First-principles data

Q: What does r2SCAN+rVV10 give for a C atom (bonded to 2 H, N and C) of intact adsorbed HNEtMe on a-HfO$_{2}$ (6.7 OH/nm²) (adsorbed at a surface density of 0.84 × 10¹⁴ per cm²) (remark: one small patch, and a learned potential made the glass)?
A: The shortest C–H bond length is 1.09 Å, the max. C-H bond distance is 1.10 Å, the length of the C–N bond is 1.48 Å, the r(C-C) is 1.51 Å and the z coordinate relative to the highest non-hydrogen atom of the slab without adsorbate is -0.3 Å.